Calculated properties

Q: What does r2SCAN+rVV10 give for tetragonal Ta₂S₈I (I422, No. 97)?
A: The imaginary part of the interband dielectric function at 3 eV is 8.4 and the imaginary part of the interband dielectric function at 5 eV is 7.4.

Task: estimate the DFT-r2SCAN result for cubic MnCoPtGa (F4̄3m, No. 216).
Answer: imaginary part of the interband dielectric function at 3 eV 14 and imaginary part of the interband dielectric function at 5 eV 7.1